Relaxed structures from a DFT study of an Al vacancy near the interface of pseudomorphic Al0.25Ga0.75N on GaN(0001)

They can include metastable forms and reference structures, such as a clean host or a free molecule. Learned potentials proposed many of the starting structures, and made any amorphous part.

A periodic cell (Al39Ga280N320, charge +3), relaxed in HSE06:
639
Lattice="12.7344 11.0283 0 -12.7344 11.0283 0 0 0 25.7721" pbc="T T T"
N -6.355 12.902 0.605
N 0.006 1.844 0.708
N -4.775 4.6 0.709
N -1.589 4.598 0.708
N 1.591 4.598 0.703
N 4.777 4.604 0.689
N -6.363 7.362 0.664
N -3.182 7.361 0.708
N 0.001 7.356 0.662
N 3.184 7.36 0.705
N 6.37 7.361 0.677
N -11.132 10.116 0.705
N -7.95 10.124 0.705
N -4.77 10.116 0.715
N -1.591 10.113 0.71
N 1.594 10.115 0.71
N 4.776 10.114 0.712
N 7.966 10.113 0.711
N 11.147 10.114 0.71
N -9.544 12.873 0.661
N -3.171 12.872 0.676
N 0.006 12.876 0.714
N 3.188 12.873 0.666
N 6.371 12.874 0.71
N 9.555 12.87 0.665
N -4.767 15.629 0.674
N -1.574 15.633 0.723
N 1.599 15.631 0.712
N 4.783 15.63 0.709
N -3.172 18.39 0.721
N 0.01 18.389 0.668
N 3.192 18.395 0.708
Ga -3.184 3.673 1.34
Ga -4.777 6.437 1.342
Ga -1.585 6.439 1.341
Ga 1.584 6.444 1.342
Ga 0.006 9.187 1.343
Ga 6.371 9.204 1.348
Ga -11.142 11.95 1.345
Ga -7.953 11.967 1.322
Ga -4.763 11.961 1.328
Ga 1.607 11.956 1.345
Ga 4.775 11.959 1.342
Ga 7.967 11.958 1.34
Ga 11.138 11.955 1.342
Ga -6.354 14.717 1.325
Ga -3.162 14.707 1.349
Ga 3.193 14.704 1.343
Ga -4.773 17.485 1.346
Ga 1.596 17.472 1.345
Ga 4.785 17.467 1.343
Ga 0.004 20.22 1.343
Ga -0.006 3.679 1.356
Ga 3.165 3.667 1.356
Ga 4.784 6.473 1.359
Ga -9.55 9.197 1.358
Ga -6.362 9.182 1.351
Ga -3.172 9.19 1.363
Ga 3.186 9.204 1.356
Ga 9.556 9.204 1.362
Ga -1.577 11.948 1.354
Ga 0.018 14.71 1.367
Ga 6.371 14.708 1.353
Ga -1.572 17.478 1.355
N -3.182 3.678 3.292
N 0.003 3.681 3.299
N 3.188 3.68 3.289
N -4.775 6.44 3.292
N -1.589 6.439 3.291
N 1.592 6.438 3.29
N 4.779 6.437 3.294
N -9.544 9.2 3.299
N -6.364 9.195 3.292
N -3.182 9.198 3.303
N 0.002 9.192 3.292
N 3.186 9.193 3.301
N 6.37 9.193 3.296
N 9.554 9.195 3.305
N -11.134 11.955 3.29
N -7.948 11.962 3.268
N -4.778 11.96 3.272
N -1.591 11.953 3.297
N 1.596 11.953 3.295
N 4.776 11.952 3.293
N 7.964 11.952 3.292
N 11.145 11.953 3.292
N -6.364 14.71 3.264
N -3.182 14.71 3.289
N 0.005 14.709 3.308
N 3.187 14.707 3.294
N 6.37 14.709 3.3
N -4.774 17.464 3.289
N -1.584 17.468 3.3
N 1.596 17.47 3.294
N 4.781 17.469 3.292
N 0.005 20.223 3.293
Ga 0.001 1.842 3.937
Ga -4.773 4.599 3.935
Ga -1.593 4.6 3.935
Ga 1.59 4.602 3.938
Ga 4.779 4.6 3.934
Ga -6.364 7.355 3.941
Ga -3.182 7.354 3.937
Ga 0 7.356 3.939
Ga 3.181 7.358 3.94
Ga 6.372 7.36 3.942
Ga -11.14 10.115 3.938
Ga -7.953 10.119 3.932
Ga -4.774 10.118 3.934
Ga -1.587 10.113 3.941
Ga 1.593 10.114 3.937
Ga 4.778 10.116 3.938
Ga 7.961 10.117 3.939
Ga 11.147 10.115 3.938
Ga -9.545 12.869 3.936
Ga -6.363 12.876 3.933
Ga -3.181 12.871 3.936
Ga 0.006 12.87 3.942
Ga 3.188 12.871 3.94
Ga 6.37 12.87 3.935
Ga 9.552 12.871 3.938
Ga -4.772 15.63 3.934
Ga -1.586 15.631 3.941
Ga 1.6 15.63 3.94
Ga 4.778 15.628 3.936
Ga -3.178 18.386 3.94
Ga 0.007 18.387 3.943
Ga 3.189 18.385 3.937
N 0.002 1.84 5.887
N -4.774 4.599 5.886
N -1.591 4.598 5.886
N 1.595 4.597 5.886
N 4.779 4.596 5.881
N -6.366 7.358 5.889
N -3.183 7.356 5.888
N 0.001 7.355 5.888
N 3.185 7.353 5.888
N 6.369 7.353 5.889
N -11.141 10.113 5.888
N -7.956 10.118 5.883
N -4.775 10.117 5.884
N -1.591 10.113 5.89
N 1.592 10.112 5.888
N 4.776 10.111 5.888
N 7.96 10.112 5.889
N 11.145 10.112 5.889
N -9.546 12.869 5.883
N -6.366 12.873 5.88
N -3.185 12.87 5.885
N 0 12.869 5.891
N 3.184 12.869 5.89
N 6.368 12.869 5.887
N 9.552 12.869 5.888
N -4.777 15.624 5.883
N -1.593 15.626 5.89
N 1.593 15.628 5.89
N 4.776 15.628 5.888
N -3.184 18.381 5.889
N 0.002 18.384 5.892
N 3.186 18.386 5.888
Ga -3.183 3.679 6.526
Ga 0 3.679 6.526
Ga 3.185 3.679 6.526
Ga -4.774 6.435 6.527
Ga -1.592 6.436 6.526
Ga 1.592 6.436 6.528
Ga 4.776 6.435 6.527
Ga -9.549 9.195 6.527
Ga -6.366 9.195 6.526
Ga -3.184 9.194 6.527
Ga 0.001 9.193 6.528
Ga 3.185 9.194 6.528
Ga 6.368 9.194 6.528
Ga 9.551 9.193 6.529
Ga 1.593 11.95 6.529
Ga 11.143 11.95 6.527
Ga -11.141 11.95 6.527
Ga -7.956 11.952 6.529
Ga -4.775 11.952 6.529
Ga -1.591 11.95 6.529
Ga 4.777 11.95 6.527
Ga 7.959 11.95 6.527
Ga -6.366 14.708 6.531
Ga -3.184 14.707 6.529
Ga 0.002 14.708 6.53
Ga 3.185 14.708 6.528
Ga 6.368 14.707 6.526
Ga -4.774 17.463 6.529
Ga -1.591 17.464 6.53
Ga 1.594 17.465 6.529
Ga 4.776 17.464 6.527
Ga 0.001 20.222 6.529
N -3.185 3.677 8.478
N -0.001 3.677 8.48
N 3.184 3.677 8.479
N -4.776 6.434 8.479
N -1.593 6.434 8.479
N 1.591 6.434 8.479
N 4.775 6.432 8.48
N -9.55 9.193 8.483
N -6.368 9.194 8.481
N -3.186 9.193 8.483
N -0.002 9.192 8.48
N 3.183 9.191 8.482
N 6.366 9.19 8.48
N 9.55 9.19 8.483
N -11.142 11.949 8.479
N -7.958 11.95 8.482
N -1.595 11.95 8.482
N 1.59 11.948 8.481
N 4.775 11.947 8.48
N 7.958 11.947 8.48
N 11.142 11.947 8.479
N -4.778 11.95 8.482
N -6.368 14.704 8.485
N -3.186 14.705 8.483
N -0.002 14.706 8.485
N 3.182 14.706 8.481
N 6.366 14.705 8.481
N -4.776 17.46 8.482
N -1.593 17.462 8.482
N 1.591 17.463 8.482
N 4.774 17.463 8.48
N -0.001 20.219 8.482
Ga -0.002 1.837 9.115
Ga -4.776 4.596 9.115
Ga -1.595 4.596 9.115
Ga 1.591 4.597 9.115
Ga 4.773 4.597 9.12
Ga -6.368 7.352 9.113
Ga -3.185 7.351 9.115
Ga -0.002 7.353 9.113
Ga 3.182 7.352 9.116
Ga 6.366 7.353 9.115
Ga -11.145 10.11 9.116
Ga -7.959 10.112 9.119
Ga -4.778 10.112 9.119
Ga -1.592 10.111 9.117
Ga 1.59 10.111 9.117
Ga 4.776 10.111 9.117
Ga 7.957 10.11 9.118
Ga 11.142 10.11 9.118
Ga -9.552 12.867 9.116
Ga -6.368 12.866 9.123
Ga -3.185 12.868 9.119
Ga -0.001 12.866 9.118
Ga 3.183 12.867 9.115
Ga 6.366 12.865 9.116
Ga 9.549 12.866 9.114
Ga -4.776 15.625 9.122
Ga -1.594 15.625 9.119
Ga 1.592 15.625 9.118
Ga 4.774 15.624 9.116
Ga -3.185 18.38 9.119
Ga -0.002 18.381 9.117
Ga 3.183 18.38 9.117
N -0.004 1.833 11.072
N -4.776 4.595 11.072
N -1.598 4.595 11.071
N 1.59 4.595 11.071
N 4.772 4.595 11.08
N -3.187 7.349 11.073
N 3.181 7.348 11.072
N -6.37 7.351 11.068
N -0.003 7.351 11.067
N 6.365 7.351 11.069
N -11.149 10.108 11.073
N -7.96 10.111 11.079
N -4.78 10.112 11.081
N -1.592 10.11 11.075
N 1.587 10.11 11.073
N 4.776 10.108 11.074
N 7.954 10.108 11.075
N 11.14 10.108 11.075
N -9.553 12.864 11.073
N -6.37 12.863 11.085
N -3.188 12.865 11.077
N -0.003 12.863 11.076
N 3.181 12.865 11.068
N 6.365 12.862 11.073
N 9.547 12.864 11.067
N -4.778 15.622 11.082
N -1.598 15.624 11.078
N 1.59 15.623 11.076
N 4.77 15.623 11.073
N -3.187 18.375 11.077
N -0.005 18.378 11.072
N 3.18 18.376 11.074
Ga -3.187 3.671 11.706
Ga -0.005 3.674 11.694
Ga 3.177 3.674 11.705
Ga -4.78 6.431 11.706
Ga -1.592 6.432 11.706
Ga 1.587 6.434 11.706
Ga 4.775 6.437 11.709
Ga -9.557 9.187 11.694
Ga -6.37 9.184 11.705
Ga -3.184 9.187 11.695
Ga -0.001 9.186 11.707
Ga 3.182 9.19 11.696
Ga 6.364 9.187 11.712
Ga 9.546 9.188 11.701
Ga -11.148 11.945 11.705
Ga -7.965 11.947 11.713
Ga -4.776 11.948 11.716
Ga -1.594 11.947 11.71
Ga 1.592 11.947 11.708
Ga 4.771 11.946 11.708
Ga 7.957 11.946 11.709
Ga 11.135 11.946 11.708
Ga -6.371 14.704 11.706
Ga -3.185 14.703 11.712
Ga -0.003 14.704 11.7
Ga 3.181 14.7 11.708
Ga 6.364 14.702 11.695
Ga -4.781 17.464 11.711
Ga -1.595 17.461 11.714
Ga 1.586 17.46 11.709
Ga 4.774 17.459 11.707
Ga -0.006 20.214 11.709
N -0.007 3.672 13.644
N -9.559 9.184 13.647
N -3.185 9.186 13.648
N 3.18 9.189 13.646
N 6.363 14.7 13.646
N -3.189 3.636 13.669
N 3.175 3.64 13.669
N -4.809 6.446 13.67
N -1.565 6.447 13.669
N 1.557 6.449 13.668
N 4.802 6.451 13.672
N -6.371 9.149 13.673
N 6.363 9.15 13.676
N -0.003 9.153 13.671
N 9.544 9.183 13.653
N -11.122 11.959 13.669
N -7.992 11.962 13.691
N -4.752 11.964 13.696
N -1.625 11.962 13.676
N 1.618 11.962 13.671
N 4.742 11.96 13.671
N 7.984 11.958 13.671
N 11.105 11.958 13.671
N -6.372 14.7 13.669
N -3.188 14.668 13.679
N -0.007 14.702 13.653
N 3.179 14.666 13.671
N -4.811 17.475 13.677
N -1.57 17.475 13.681
N 1.555 17.475 13.673
N 4.8 17.475 13.671
N -0.007 20.179 13.674
Ga -0.012 1.836 14.278
Ga -4.782 4.587 14.279
Ga -1.598 4.589 14.278
Ga 1.578 4.595 14.277
Ga 4.76 4.6 14.274
Al -6.371 7.342 14.265
Ga -3.186 7.345 14.279
Al -0.004 7.349 14.267
Al 6.364 7.35 14.277
Ga 3.176 7.354 14.281
Ga -11.151 10.103 14.279
Ga -7.969 10.093 14.269
Ga -4.776 10.094 14.272
Ga -1.593 10.104 14.28
Ga 1.591 10.106 14.28
Ga 4.771 10.105 14.284
Ga 7.954 10.104 14.287
Ga 11.133 10.103 14.284
Al -9.569 12.867 14.258
Ga -6.374 12.867 14.289
Al -3.178 12.869 14.268
Ga 0.001 12.865 14.282
Al 3.182 12.862 14.268
Ga 6.363 12.863 14.282
Al 9.543 12.861 14.268
Ga -4.776 15.627 14.282
Ga -1.593 15.621 14.29
Ga 1.587 15.618 14.282
Ga 4.773 15.616 14.28
Ga -3.192 18.379 14.293
Al -0.007 18.376 14.271
Ga 3.177 18.373 14.279
N -0.015 1.867 16.24
N -4.812 4.572 16.24
N -1.571 4.572 16.238
N 1.548 4.576 16.236
N 4.784 4.584 16.235
N -6.372 7.345 16.167
N -0.006 7.348 16.165
N 6.369 7.341 16.181
N -3.188 7.379 16.241
N 3.174 7.387 16.239
N -11.122 10.084 16.243
N -8 10.071 16.241
N -4.747 10.075 16.244
N -1.625 10.088 16.245
N 1.618 10.089 16.241
N 4.743 10.085 16.244
N 7.983 10.084 16.248
N 11.101 10.082 16.247
N -9.575 12.864 16.16
N -3.176 12.871 16.179
N 0 12.898 16.245
N 3.182 12.862 16.166
N 6.363 12.895 16.241
N 9.541 12.86 16.166
N 1.556 15.6 16.244
N 4.801 15.6 16.241
N -0.009 18.373 16.172
N 3.176 18.405 16.242
N -6.377 12.897 16.313
N -4.808 15.605 16.252
N -1.573 15.599 16.259
N -3.197 18.403 16.262
Ga -3.192 3.66 16.837
Al -0.012 3.672 16.832
Ga 3.163 3.673 16.834
Ga -4.786 6.425 16.836
Ga -1.587 6.428 16.835
Ga 1.579 6.435 16.84
Ga 4.768 6.446 16.846
Al -9.57 9.172 16.83
Ga -6.373 9.164 16.829
Al -3.176 9.173 16.832
Ga 0.002 9.175 16.837
Al 3.179 9.188 16.837
Ga 6.362 9.177 16.848
Al 9.54 9.183 16.846
Ga -11.163 11.943 16.833
Ga -8.025 11.92 16.777
Ga -4.731 11.922 16.785
Ga -1.583 11.942 16.837
Ga 1.603 11.946 16.837
Ga 4.767 11.945 16.84
Ga 7.958 11.945 16.841
Ga 11.12 11.944 16.837
Al -0.002 14.7 16.837
Ga 3.181 14.689 16.837
Al 6.362 14.696 16.834
Al -6.387 14.753 16.801
Ga -1.592 17.464 16.847
Ga 1.576 17.456 16.837
Ga 4.776 17.454 16.836
Ga -0.013 20.203 16.839
Ga -3.192 14.702 16.855
Ga -4.791 17.458 16.868
N -0.015 3.668 18.727
N -9.561 9.182 18.732
N -3.185 9.185 18.733
N 3.179 9.19 18.732
N 9.538 9.168 18.745
N -6.399 14.722 18.731
N -0.008 14.701 18.736
N 6.362 14.698 18.73
N -3.193 3.63 18.798
N 3.16 3.626 18.783
N -4.813 6.447 18.799
N -1.563 6.445 18.797
N 1.554 6.447 18.801
N 4.8 6.456 18.794
N -6.372 9.149 18.803
N -0.001 9.149 18.8
N 6.365 9.137 18.811
N -8.02 11.946 18.803
N -11.126 11.955 18.798
N -4.739 11.956 18.817
N -1.624 11.961 18.804
N 1.625 11.964 18.799
N 4.742 11.959 18.8
N 7.984 11.955 18.802
N 11.095 11.953 18.799
N -3.21 14.665 18.846
N 3.18 14.663 18.799
N -1.569 17.474 18.813
N 1.551 17.474 18.801
N 4.804 17.476 18.8
N -0.009 20.173 18.803
Ga -6.387 12.867 18.927
N -4.821 17.427 18.864
Ga -0.024 1.842 19.387
Ga -4.789 4.581 19.398
Ga -1.599 4.583 19.396
Ga 1.565 4.588 19.402
Al -6.371 7.336 19.397
Ga -3.185 7.34 19.391
Al -0.004 7.345 19.397
Al 6.35 7.34 19.416
Ga 3.175 7.361 19.407
Ga -11.153 10.098 19.394
Ga -7.977 10.075 19.374
Ga -4.77 10.076 19.377
Ga -1.59 10.094 19.393
Ga 1.599 10.104 19.399
Ga 4.765 10.1 19.401
Ga 7.955 10.098 19.407
Ga 11.123 10.095 19.4
Al -9.587 12.877 19.376
Al -3.164 12.864 19.391
Ga 0.013 12.872 19.392
Al 3.188 12.862 19.398
Ga 6.363 12.867 19.401
Al 9.538 12.859 19.399
Ga -4.83 15.569 19.445
Ga -1.581 15.622 19.397
Ga 1.588 15.615 19.397
Ga 4.781 15.611 19.398
Ga -3.195 18.371 19.417
Al -0.005 18.375 19.402
Ga 3.176 18.37 19.392
Ga 4.725 4.608 19.457
N 4.657 4.652 21.326
N -0.012 7.35 21.291
N 6.357 7.338 21.313
N -6.368 7.358 21.292
N -9.594 12.878 21.277
N -3.13 12.863 21.293
N 3.193 12.87 21.291
N 9.537 12.86 21.291
N -0.003 18.377 21.297
N -0.034 1.872 21.353
N -4.817 4.574 21.359
N -1.584 4.569 21.358
N 1.505 4.571 21.362
N -3.187 7.369 21.354
N 3.156 7.425 21.366
N -11.113 10.089 21.363
N -7.994 10.073 21.351
N -4.739 10.072 21.352
N -1.623 10.083 21.362
N 1.617 10.104 21.362
N 4.742 10.093 21.363
N 7.985 10.08 21.369
N 11.1 10.076 21.363
N 0.024 12.914 21.358
N 6.367 12.902 21.362
N -1.541 15.61 21.365
N 1.571 15.607 21.358
N 4.812 15.605 21.359
N -3.206 18.38 21.385
N 3.182 18.401 21.355
N -4.864 15.484 21.553
Ga 3.175 3.719 21.934
Ga 1.58 6.436 21.948
Ga 4.746 6.416 21.932
Ga -3.199 3.66 21.964
Al -0.033 3.674 21.96
Ga -4.785 6.421 21.966
Ga -1.582 6.42 21.962
Al -9.588 9.14 21.964
Al -3.145 9.132 21.967
Ga -6.367 9.157 21.983
Ga 0.017 9.169 21.965
Al 3.177 9.206 21.963
Ga 6.355 9.185 21.971
Al 9.54 9.184 21.971
Ga -11.218 11.948 21.963
Ga -1.498 11.922 21.974
Ga 7.958 11.946 21.968
Ga 11.106 11.941 21.965
Ga 1.625 11.955 21.968
Ga 4.774 11.953 21.966
Ga -3.046 14.654 22.028
Al 0.036 14.708 21.971
Ga 3.196 14.695 21.966
Al 6.366 14.699 21.967
Ga -4.821 17.507 22.033
Ga -1.579 17.475 21.982
Ga 1.582 17.457 21.968
Ga 4.784 17.453 21.966
Ga -0.013 20.204 21.968
Ga -8.322 11.777 22.053
Ga -4.417 11.768 22.074
N -5.682 14.545 22.18
N -5.869 14.607 23.425
N -3.19 3.636 23.922
N 3.166 3.64 23.915
N -0.018 3.669 23.857
N -1.555 6.45 23.92
N -4.807 6.455 23.921
N 1.558 6.456 23.919
N 4.812 6.484 23.919
N -9.54 9.204 23.853
N -6.359 9.155 23.925
N -3.173 9.185 23.855
N 0.007 9.152 23.922
N 3.183 9.215 23.86
N 6.366 9.158 23.93
N 9.558 9.205 23.863
N -4.689 11.94 23.922
N -11.099 11.976 23.915
N -7.983 11.991 23.891
N -1.604 11.963 23.922
N 1.636 11.975 23.924
N 4.746 11.974 23.924
N 7.993 11.969 23.924
N 11.109 11.97 23.921
N -3.095 14.663 23.95
N 0.032 14.709 23.862
N 3.196 14.669 23.922
N 6.37 14.707 23.86
N -1.543 17.492 23.934
N 1.567 17.489 23.924
N 4.814 17.487 23.921
N 0.007 20.188 23.924
N -4.791 17.532 23.961
Ga -6.326 12.824 24.443
Ga -0.012 1.845 24.535
Ga -4.782 4.589 24.532
Ga -1.605 4.591 24.532
Ga 1.523 4.607 24.529
Al -6.363 7.338 24.544
Ga -3.177 7.341 24.534
Al -0.004 7.355 24.537
Ga 3.15 7.412 24.529
Ga -11.139 10.111 24.534
Ga -1.579 10.097 24.539
Ga 1.596 10.122 24.535
Ga 4.775 10.123 24.535
Ga 7.964 10.117 24.534
Ga 11.143 10.119 24.535
Ga 0.029 12.88 24.542
Al 3.196 12.873 24.542
Ga 6.371 12.876 24.532
Al 9.547 12.868 24.54
Ga 1.617 15.628 24.537
Ga 4.789 15.621 24.533
Ga -4.614 15.722 24.538
Al 0.018 18.394 24.547
Ga 3.191 18.383 24.535
Ga 4.493 4.775 24.602
Al 6.367 7.382 24.565
Ga -7.954 10.072 24.554
Ga -4.752 10.05 24.564
Al -9.575 12.891 24.559
Al -3.119 12.874 24.581
Ga -1.508 15.646 24.561
Ga -3.146 18.43 24.555
